First-principles data

PtAu in Pm-3m was studied in BEEF-vdW, where its N(E) within ~0.2 eV of E_F equals 0.894 states/eV per atom and its average Fermi velocity equals 3.951 10⁵ m/s.

Ni2AgCu5 in C2/m (+2% strain applied along the [001] axis) was studied in DFT-r2SCAN, where its N(E) within ~0.2 eV of E_F equals 0.470 states/eV per atom, its near-E_F spin polarization equals -25.89 %, its largest local spin magnetic moment μ_spin equals 0.439 Bohr magnetons, its strain energy equals 2.431 meV/atom and its σ (uniaxial, tension positive) equals 3.212 GPa.

rock-salt InN (under biaxial strain of -0.8% in the (001) plane) was studied in WC, where its N(E) within ~0.2 eV of E_F equals 0.033 states/eV per atom, its strain energy equals 1.566 meV/atom and its average in-plane normal stress (+ tensile, − compressive) equals -2.621 GPa.

Within DFT-PBEsol, Ta2Se5 in Cmmm is found to have a N(E) within ~0.2 eV of E_F of 0.581 states/eV per atom.

Within HISS, Ti3Sn in Pm-3m is found to have a N(E) within ~0.2 eV of E_F of 0.811 states/eV per atom.

Within DFT-PBEsol, Pt3AgCd2 in P4/mmm (on the lattice of Pt3AgZn2) is found to have a N(E) within ~0.2 eV of E_F of 0.291 states/eV per atom.

Ga2Al2N3P in R3m was studied in LAK, where its N(E) within ~0.2 eV of E_F equals 0.055 states/eV per atom.

Within v2-sregTM, Mn2AlIn in P4/mmm is found to have a N(E) within ~0.2 eV of E_F of 0.702 states/eV per atom, an average Fermi velocity of 3.740 10⁵ m/s, a near-E_F spin polarization of -37.17 % and a largest local spin magnetic moment μ_spin of 2.756 Bohr magnetons.

Pd2CuSn in Fm-3m was studied in LDA (VWN), where its N(E) within ~0.2 eV of E_F equals 0.398 states/eV per atom and its average Fermi velocity equals 8.847 10⁵ m/s.

Within DFT-PBEsol, V3B4 in Immm (uniaxial ε_[001] = +3%, ε_⊥ = 0) is found to have a N(E) within ~0.2 eV of E_F of 0.423 states/eV per atom, a strain energy of 14.85 meV/atom and a σ (uniaxial, tension positive) of 18.25 GPa.

Within OFR2, CeNi in Pm-3m is found to have a N(E) within ~0.2 eV of E_F of 2.529 states/eV per atom, an average Fermi velocity of 1.858 10⁵ m/s and a structural energy difference relative to the Cmcm form of 104.0 meV/atom.

Within DFT-r2SCAN, MgMnIrPt in F-43m (remark: not the ground state) is found to have a N(E) within ~0.2 eV of E_F of 0.525 states/eV per atom, an average Fermi velocity of 4.427 10⁵ m/s, a near-E_F spin polarization of 44.63 %, a modulus of rigidity (Hill average) of 73.19 GPa, a Young's modulus (Voigt–Reuss–Hill average) of 191.6 GPa and an elastic stiffness coefficient c11 of 218.4 GPa.

La2NiVO6 in R-3 (pressure: 3 GPa) was studied in DFT-r2SCAN (remark: doubtful: the run may have ended in a false, metastable or unconverged electronic or spin state), where its N(E) within ~0.2 eV of E_F equals 0.467 states/eV per atom and its near-E_F spin polarization equals -100 %.

NbCoPtAl in F-43m was studied in WC, where its N(E) within ~0.2 eV of E_F equals 0.889 states/eV per atom, its average Fermi velocity equals 2.465 10⁵ m/s, its near-E_F spin polarization equals -54.68 % and its largest local spin magnetic moment μ_spin equals 1.253 Bohr magnetons.

L21 TiCu2Al (using the TiIr2Al cell parameters) was studied in DFT-HSE06, where its N(E) within ~0.2 eV of E_F equals 0.343 states/eV per atom and its average Fermi velocity equals 6.425 10⁵ m/s.

Within DFT-r2SCAN, Re5Ag3 in Cmm2 is found to have a N(E) within ~0.2 eV of E_F of 0.718 states/eV per atom.

Ru2NiAl2 in I4mm was studied in DFT-HSE06, where its N(E) within ~0.2 eV of E_F equals 0.499 states/eV per atom.

HfTiCoIn in P4mm was studied in DFT-PBEsol, where its N(E) within ~0.2 eV of E_F equals 1.247 states/eV per atom, its average Fermi velocity equals 1.915 10⁵ m/s, its near-E_F spin polarization equals -7.91 %, its largest local spin magnetic moment μ_spin equals 0.380 Bohr magnetons, its magnetocrystalline anisotropy K per atom (K > 0 for an easy axis) equals 0.006 meV/atom and its volumetric magnetocrystalline anisotropy K_mc (positive for easy axis, negative for easy plane) equals 0.057 MJ/m³.

ordered Zr0.8Ti0.2Se in C2/m was studied in LAK, where its N(E) within ~0.2 eV of E_F equals 0.495 states/eV per atom.

Within PBEsol+SOC, TiMnCo4 in F-43m is found to have a N(E) within ~0.2 eV of E_F of 1.129 states/eV per atom, a largest local spin magnetic moment μ_spin of 3.320 Bohr magnetons and a maximum on-site orbital magnetic moment (absolute value) of 0.067 Bohr magnetons.

Ti3NbCo4 in R-3m was studied in PBEsol+SOC, where its N(E) within ~0.2 eV of E_F equals 0.998 states/eV per atom, its largest local spin magnetic moment μ_spin equals 0.330 Bohr magnetons and its maximum on-site orbital magnetic moment (absolute value) equals 0.013 Bohr magnetons.

Ni2CuGa in P4/mmm (using the Ni2CuSn cell parameters) was studied in TPSS, where its N(E) within ~0.2 eV of E_F equals 0.406 states/eV per atom and its largest local spin magnetic moment μ_spin equals 0.000 Bohr magnetons.

Within WC, MgInSnSb in P4mm is found to have a N(E) within ~0.2 eV of E_F of 0.396 states/eV per atom and an average Fermi velocity of 9.317 10⁵ m/s.

Pt2Mo-type VNi2 in Immm (+1.5% shear deformation between [010] and [100]) was studied in DFT (LDA), where its N(E) within ~0.2 eV of E_F equals 0.812 states/eV per atom, its average Fermi velocity equals 3.679 10⁵ m/s, its strain energy equals 1.152 meV/atom and its shear stress equals 2.327 GPa.